{"compound": "GeSnSTe", "space_group": "Amm2", "system": "sheet, 3 layers", "method": "HSE", "remark": "doubtful", "vacuum work function [eV]": 4.56}
{"compound": "CoSi2", "system": "thin film exposing the (111) face, about 12 Å thick, with Ti for the outermost Si", "method": "GGA-PBEsol", "vacuum work function [eV]": 3.02}
{"compound": "alpha-Co2Si", "system": "(1 0 0) surface, 4.8 Å film", "method": "r²SCAN", "remark": "doubtful", "vacuum work function [eV]": 4.52}
{"compound": "Sc2SeTe2", "space_group": "P-6m2", "system": "(11-20) surface, 6.5 Å film", "method": "GGA-PBEsol", "vacuum work function [eV]": 4.17}
{"compound": "Bi3SbS6", "system": "Sn substituting for Bi (site 2 of 3) in a sheet, 1 in 6", "method": "DFT-LDA", "remark": "doubtful", "vacuum work function [eV]": 5.65}
{"compound": "Nb4FeSe8", "space_group": "C2/m, No. 12", "system": "two-dimensional (2D) nanosheet, 1 layer", "method": "GGA-PBE", "vacuum work function [eV]": 5.48}
{"compound": "Sn2GeS2Se4", "system": "As substituting for Se (site 1 of 4) in a sheet, 25% As", "method": "PBE+D3(BJ)", "remark": "doubtful", "vacuum work function [eV]": 4.56}
{"compound": "marcasite RuP2", "system": "(1 0 0) surface, 5.1 Å film", "method": "GGA-PBEsol", "vacuum work function [eV]": 4.92}